Simulation summary

compound, space group, case, theory, remark, "rigid work of separation (both faces together, unrelaxed) [J/m²]", "peak traction (in rigid separation, estimated at r2SCAN's peak opening) [GPa]"
AuSn, #194, "brittle cleavage parallel to the (0001) crystallographic plane, NiAs prototype, cleavage through the 1.40 Å interlayer gap, complementary Sn and Au terminations", r2SCAN+rVV10 on r2SCAN geometries, not checked against measurements, 2.44, 13.0
TiO2, I41/amd, "cleavage on the (101) plane, anatase structure, cut between atomic planes 1.18 Å apart, with O outermost on both sides", PBEsol on rescaled r2SCAN geometries, not checked against measurements, 2.59, 24.0